Simulation summary

formula  system  functional  remark  shortest bond length between an B atom of the adsorbate and an Ti atom of the surface [Å]  shortest bond length between an H atom of the adsorbate and an Ti atom of the surface [Å]
B2H6 on the clean TiN(111) surface, Ti-terminated  coverage 1.08 per nm², reacted: split into 2 × BH2 (on Ti) and 2 × H (on Ti), 4 B-H bonds opened  r²SCAN+rVV10  may include a change of the slab's magnetic state; the slab's magnetism is unchecked; the slab's magnetism is probably much exaggerated  2.08  1.89